Calculated properties

At the r²SCAN level, dititanium nitride (Ti2N) (P4_2/mnm, tetragonal) (anti-rutile-type structure, in tension along [001], other stresses relaxed) (remark: not checked against measurements) shows an engineering strain at the peak of the tensile stress–strain curve of 27.5 %.